{"compound": "a 6-atom W cluster on monolayer WS2", "system": "lowest heaped or upright form", "method": "r²SCAN+rVV10", "smallest W-W separation within the cluster [Å]": 2.42, "nearest-neighbor distance to a surface S atom [Å]": 2.32, "cluster charge by Bader (QTAIM) partitioning [e]": 1.71, "total Hirshfeld spin moment of the cluster [μ_B]": 1.2, "cluster–support adhesion energy, E_adh (gas-phase cluster fixed in the adsorbed geometry as reference, positive for binding) [eV]": 5.90}